DFT results

At the DFT-PBEsol level, LaY (space group R-3m, #166) (at p = 4 GPa) shows a calculated energy gap of 0.00 eV. In experiments on LaY (phase not stated) at ambient pressure, the band gap is 0 eV (a metal, no gap). According to HSE03, SbBP2 (space group P3m1, #156) has a calculated energy gap of 0.00 eV.